We ran RPBE on Al substituting for Sc at the Σ11 (113)[1-10] symmetric tilt grain boundary in L12 Al3Sc (solute coverage of 0.9 nm⁻²) (remark: not checked against measurements) and found that its segregation energy at the most favorable site relative to the corresponding bulk Al3Sc site, negative if segregating is -0.84 eV.